Calculated properties

- Sc2Hf3N5(31-2) in C2/m, slab: large: BEEF-vdW, on RPBE's structures E_ads(H) from BEEF-vdW -0.38 eV
- Zr3IrN in Cmcm, (130) surface: BEEF-vdW, on RPBE's structures E_ads(H) from BEEF-vdW -0.98 eV
- ZrTa3C4(100) in I4/mmm: BEEF-vdW, on RPBE's structures E_ads(H) from BEEF-vdW 0.16 eV
- Nb2InC MAX phase(0001) in P6_3/mmc: BEEF-vdW, on RPBE's structures E_ads(H) from BEEF-vdW -1.05 eV, BEEF-vdW-computed energy of adsorption for OH -2.09 eV, BEEF-vdW adsorption energy difference E_ads(H) − E_ads(OH) 1.04 eV